Calculated properties

Within AM05, an isolated sheet of CuAl₂S₄ is found to have a N(E) within ~0.4 eV of E_F of 0.382 states/eV per atom.

Within r2SCAN, WSiC₂ [R3m] is found to have a N(E) within ~0.4 eV of E_F of 0.378 states/eV per atom.

Within SCAN, a B(C) center in TaC [I4/mmm] (-1.6% (001) epitaxial strain, dopant fraction 1/16) is found to have a N(E) within ~0.4 eV of E_F of 0.299 states/eV per atom.

A Sb(Se) center (next to 2 Nb and 1 W) in NbW₂MoSe₈ [Pmm2] (6.25% Sb substitution) was studied in LDA (remark: doubtful: the average over energy may be far from the value at the Fermi level itself, and can even change the other way), where its N(E) within ~0.4 eV of E_F equals 0.285 states/eV per atom.

Sn₃CGe₂ [F222] was studied in LDA, where its N(E) within ~0.4 eV of E_F equals 0.181 states/eV per atom.

Within SCAN, MgCu₂ZrC₂ [P4/mmm] is found to have a N(E) within ~0.4 eV of E_F of 0.439 states/eV per atom.

PdSe [P4₂/m] was studied in LDA, where its N(E) within ~0.4 eV of E_F equals 0.224 states/eV per atom.

Li substituting for Ag in AgSe [F-43m] (1 in 16) was studied in PBE, where its N(E) within ~0.4 eV of E_F equals 0.852 states/eV per atom.

Within WC, Co₄Pt₂TiNiAl₈ [Imm2] is found to have a N(E) within ~0.4 eV of E_F of 0.542 states/eV per atom.

Within PBE, Co₂LiCuO₈ [Immm] is found to have a N(E) within ~0.4 eV of E_F of 0.636 states/eV per atom, a spin polarization near the Fermi level of -33.86 % and a maximum local spin moment of 0.901 μ_B.

KRbNO₈Br [F222] was studied in PBE (remark: doubtful: the average over energy may be far from the value at the Fermi level itself, and can even change the other way), where its N(E) within ~0.4 eV of E_F equals 0.631 states/eV per atom.

Within PW91, La3Y [P63/mmc] is found to have a N(E) within ~0.4 eV of E_F of 1.783 states/eV per atom.

Within LDA, a neutral V(N) center in InGaNAs [P3m1] (36 atoms/cell) is found to have a N(E) within ~0.4 eV of E_F of 0.163 states/eV per atom.

Within revPBE, Ni₃Al₅ [P4/mmm] is found to have a N(E) within ~0.4 eV of E_F of 0.305 states/eV per atom.

Within LAK, a N(C) center in Si₃C₂Ge [I4̄m2] (10% N substitution) is found to have a N(E) within ~0.4 eV of E_F of 0.210 states/eV per atom.

A neutral V(Hg) center in BaHg [Pm3̄m] (32 atoms/cell) was studied in vdW-DF2, where its N(E) within ~0.4 eV of E_F equals 0.732 states/eV per atom.

Within r2SCAN+rVV10, TiNb₂Al₉ [C2/m] is found to have a N(E) within ~0.4 eV of E_F of 0.262 states/eV per atom.

BaMo₆S₈ [R3̄] was studied in LDA, where its N(E) within ~0.4 eV of E_F equals 0.493 states/eV per atom.

Within PBEsol, Mo substituting for Ti in ZrTiSi4 [Amm2] (1 in 5) is found to have a N(E) within ~0.4 eV of E_F of 0.341 states/eV per atom.

WRuN [P4/nmm] was studied in PBE, where its N(E) within ~0.4 eV of E_F equals 0.696 states/eV per atom.

Within GFN1-xTB (tight binding), a neutral S-on-Se antisite (next to 3 W) in NbW3S5Se3 [Cm] (24-atom cell) is found to have a N(E) within ~0.4 eV of E_F of 0.298 states/eV per atom.

Within PBE+D3(BJ), a S(Te) center in InNbSe₂Te₂ [P2/m] (1/8 substitution) (remark: doubtful: the average over energy may be far from the value at the Fermi level itself, and can even change the other way) is found to have a N(E) within ~0.4 eV of E_F of 0.453 states/eV per atom.

Within r2SCAN, HfMoN₂ [P6̄] is found to have a N(E) within ~0.4 eV of E_F of 0.190 states/eV per atom.

A neutral As(Zn) center in beta-BaZn₂As₂ [I4/mmm] (25 atoms/cell) was studied in PBEsol, where its N(E) within ~0.4 eV of E_F equals 0.163 states/eV per atom.